crystal; space group; method; remark; piezoelectric stress coefficient e15 [C/m²]; piezoelectric stress coefficient e24 [C/m²]; piezoelectric stress coefficient e31 [C/m²]; piezoelectric stress coefficient e32 [C/m²]; piezoelectric stress coefficient e33 [C/m²]
MgZn2S3; Imm2; DFT-r2SCAN; signs depend on the cell's orientation; -0.22; 0.20; -0.16; 0.19; -0.01